Calculated properties

## Li2PtSb (F-43m)
r2SCAN meta-GGA results
absorption cross section per particle volume (C_abs/V) for a small sphere immersed in water, 400 to 700 nm: 28 μm²/μm³
absorption cross section per particle volume (C_abs/V) for a small sphere immersed in water, 700 to 1350 nm: 7.7 μm²/μm³

## BaZnAl (Cmcm)
r²SCAN+rVV10 results
absorption cross section per particle volume (C_abs/V) for a small sphere immersed in water, 400 to 700 nm: 20 μm²/μm³
absorption cross section per particle volume (C_abs/V) for a small sphere immersed in water, 700 to 1350 nm: 7.4 μm²/μm³

## SrMg3Cu (Pm-3m)
r2SCAN meta-GGA results
absorption cross section per particle volume (C_abs/V) for a small sphere immersed in water, 400 to 700 nm: 18 μm²/μm³
absorption cross section per particle volume (C_abs/V) for a small sphere immersed in water, 700 to 1350 nm: 6.4 μm²/μm³

## In7Bi3 (Cmmm)
r²SCAN+rVV10 results
absorption cross section per particle volume (C_abs/V) for a small sphere immersed in water, 400 to 700 nm: 7.9 μm²/μm³
absorption cross section per particle volume (C_abs/V) for a small sphere immersed in water, 700 to 1350 nm: 1.4 μm²/μm³

## Sr2Pd4In3Sn (P-4m2)
r2SCAN meta-GGA results
absorption cross section per particle volume (C_abs/V) for a small sphere immersed in water, 400 to 700 nm: 37 μm²/μm³
absorption cross section per particle volume (C_abs/V) for a small sphere immersed in water, 700 to 1350 nm: 3.8 μm²/μm³

## Ca2Rh3P3 (Pmmn)
r2SCAN meta-GGA results
absorption cross section per particle volume (C_abs/V) for a small sphere immersed in water, 400 to 700 nm: 18 μm²/μm³
absorption cross section per particle volume (C_abs/V) for a small sphere immersed in water, 700 to 1350 nm: 5.5 μm²/μm³

## Sr2Pd4PtSb3 (P-4m2)
r2SCAN meta-GGA results
absorption cross section per particle volume (C_abs/V) for a small sphere immersed in water, 400 to 700 nm: 31 μm²/μm³
absorption cross section per particle volume (C_abs/V) for a small sphere immersed in water, 700 to 1350 nm: 7.9 μm²/μm³

## CaRhGe3 (I4mm)
r2SCAN meta-GGA results
absorption cross section per particle volume (C_abs/V) for a small sphere immersed in water, 400 to 700 nm: 17 μm²/μm³
absorption cross section per particle volume (C_abs/V) for a small sphere immersed in water, 700 to 1350 nm: 3.8 μm²/μm³

## NbZnAl (Imma)
r2SCAN meta-GGA results
absorption cross section per particle volume (C_abs/V) for a small sphere immersed in water, 400 to 700 nm: 11 μm²/μm³
absorption cross section per particle volume (C_abs/V) for a small sphere immersed in water, 700 to 1350 nm: 4.5 μm²/μm³

## Ba2Ga3Ge (Fmmm)
r2SCAN meta-GGA results
absorption cross section per particle volume (C_abs/V) for a small sphere immersed in water, 400 to 700 nm: 13 μm²/μm³
absorption cross section per particle volume (C_abs/V) for a small sphere immersed in water, 700 to 1350 nm: 4.5 μm²/μm³

## NdOs4As12 (Im-3)
r2SCAN meta-GGA results
absorption cross section per particle volume (C_abs/V) for a small sphere immersed in water, 400 to 700 nm: 6.4 μm²/μm³
absorption cross section per particle volume (C_abs/V) for a small sphere immersed in water, 700 to 1350 nm: 1.9 μm²/μm³

## SrCa2F (Fd-3m)
r²SCAN+rVV10 results
absorption cross section per particle volume (C_abs/V) for a small sphere immersed in water, 400 to 700 nm: 74 μm²/μm³
absorption cross section per particle volume (C_abs/V) for a small sphere immersed in water, 700 to 1350 nm: 14 μm²/μm³

## In2Po3 (Imm2)
r²SCAN+rVV10 results
absorption cross section per particle volume (C_abs/V) for a small sphere immersed in water, 400 to 700 nm: 9.8 μm²/μm³
absorption cross section per particle volume (C_abs/V) for a small sphere immersed in water, 700 to 1350 nm: 2.6 μm²/μm³

## Zr3TiRu4 (Pmmm)
r2SCAN meta-GGA results
absorption cross section per particle volume (C_abs/V) for a small sphere immersed in water, 400 to 700 nm: 9.2 μm²/μm³
absorption cross section per particle volume (C_abs/V) for a small sphere immersed in water, 700 to 1350 nm: 4.2 μm²/μm³

## Sc3Au2Ga (P4/mmm)
r2SCAN meta-GGA results
absorption cross section per particle volume (C_abs/V) for a small sphere immersed in water, 400 to 700 nm: 21 μm²/μm³
absorption cross section per particle volume (C_abs/V) for a small sphere immersed in water, 700 to 1350 nm: 7.0 μm²/μm³

## Y2Ni3PtP4 (P-4m2)
r2SCAN meta-GGA results
absorption cross section per particle volume (C_abs/V) for a small sphere immersed in water, 400 to 700 nm: 16 μm²/μm³
absorption cross section per particle volume (C_abs/V) for a small sphere immersed in water, 700 to 1350 nm: 6.2 μm²/μm³

## CeMnAl2 (Cmcm)
r2SCAN meta-GGA results
absorption cross section per particle volume (C_abs/V) for a small sphere immersed in water, 400 to 700 nm: 12 μm²/μm³
absorption cross section per particle volume (C_abs/V) for a small sphere immersed in water, 700 to 1350 nm: 4.0 μm²/μm³

## La3Zn9Al2 (Immm)
r2SCAN meta-GGA results
absorption cross section per particle volume (C_abs/V) for a small sphere immersed in water, 400 to 700 nm: 13 μm²/μm³
absorption cross section per particle volume (C_abs/V) for a small sphere immersed in water, 700 to 1350 nm: 4.3 μm²/μm³

## La3Ag2Zn7 (R-3m)
r2SCAN meta-GGA results
absorption cross section per particle volume (C_abs/V) for a small sphere immersed in water, 400 to 700 nm: 20 μm²/μm³
absorption cross section per particle volume (C_abs/V) for a small sphere immersed in water, 700 to 1350 nm: 4.1 μm²/μm³

## Ba3Pd4Sn2 (C2/m)
r2SCAN meta-GGA results
absorption cross section per particle volume (C_abs/V) for a small sphere immersed in water, 400 to 700 nm: 26 μm²/μm³
absorption cross section per particle volume (C_abs/V) for a small sphere immersed in water, 700 to 1350 nm: 6.7 μm²/μm³

## La2Pd6B (P-3m1)
r2SCAN meta-GGA results
absorption cross section per particle volume (C_abs/V) for a small sphere immersed in water, 400 to 700 nm: 12 μm²/μm³
absorption cross section per particle volume (C_abs/V) for a small sphere immersed in water, 700 to 1350 nm: 4.7 μm²/μm³

## AuPbSb (P6_3mc)
r²SCAN+rVV10 results
absorption cross section per particle volume (C_abs/V) for a small sphere immersed in water, 400 to 700 nm: 11 μm²/μm³
absorption cross section per particle volume (C_abs/V) for a small sphere immersed in water, 700 to 1350 nm: 2.3 μm²/μm³

## Co4ZnAl5 (P4/mmm)
r2SCAN meta-GGA results
absorption cross section per particle volume (C_abs/V) for a small sphere immersed in water, 400 to 700 nm: 16 μm²/μm³
absorption cross section per particle volume (C_abs/V) for a small sphere immersed in water, 700 to 1350 nm: 5.2 μm²/μm³

## SrAgGa (P-6m2)
r2SCAN meta-GGA results
absorption cross section per particle volume (C_abs/V) for a small sphere immersed in water, 400 to 700 nm: 46 μm²/μm³
absorption cross section per particle volume (C_abs/V) for a small sphere immersed in water, 700 to 1350 nm: 7.3 μm²/μm³

## Zr4ON (C2/c)
r2SCAN meta-GGA results
absorption cross section per particle volume (C_abs/V) for a small sphere immersed in water, 400 to 700 nm: 17 μm²/μm³
absorption cross section per particle volume (C_abs/V) for a small sphere immersed in water, 700 to 1350 nm: 5.5 μm²/μm³

## CaSc5Pd6 (Cmmm)
r2SCAN meta-GGA results
absorption cross section per particle volume (C_abs/V) for a small sphere immersed in water, 400 to 700 nm: 34 μm²/μm³
absorption cross section per particle volume (C_abs/V) for a small sphere immersed in water, 700 to 1350 nm: 5.6 μm²/μm³

## CaYGa2 (Fm-3m)
r2SCAN meta-GGA results
absorption cross section per particle volume (C_abs/V) for a small sphere immersed in water, 400 to 700 nm: 12 μm²/μm³
absorption cross section per particle volume (C_abs/V) for a small sphere immersed in water, 700 to 1350 nm: 7.2 μm²/μm³

## BaRh2Ga2 (I4/mmm)
r2SCAN meta-GGA results
absorption cross section per particle volume (C_abs/V) for a small sphere immersed in water, 400 to 700 nm: 21 μm²/μm³
absorption cross section per particle volume (C_abs/V) for a small sphere immersed in water, 700 to 1350 nm: 5.8 μm²/μm³

## CaCePt4 (F-43m)
r2SCAN meta-GGA results
absorption cross section per particle volume (C_abs/V) for a small sphere immersed in water, 400 to 700 nm: 15 μm²/μm³
absorption cross section per particle volume (C_abs/V) for a small sphere immersed in water, 700 to 1350 nm: 4.7 μm²/μm³

## Rh6Be5As (Cmmm)
r2SCAN meta-GGA results
absorption cross section per particle volume (C_abs/V) for a small sphere immersed in water, 400 to 700 nm: 15 μm²/μm³
absorption cross section per particle volume (C_abs/V) for a small sphere immersed in water, 700 to 1350 nm: 8.1 μm²/μm³

## Ti6CuP2 (P-62m)
r2SCAN meta-GGA results
absorption cross section per particle volume (C_abs/V) for a small sphere immersed in water, 400 to 700 nm: 14 μm²/μm³
absorption cross section per particle volume (C_abs/V) for a small sphere immersed in water, 700 to 1350 nm: 4.3 μm²/μm³

## KPdSn (C2/m)
r2SCAN meta-GGA results
absorption cross section per particle volume (C_abs/V) for a small sphere immersed in water, 400 to 700 nm: 27 μm²/μm³
absorption cross section per particle volume (C_abs/V) for a small sphere immersed in water, 700 to 1350 nm: 5.5 μm²/μm³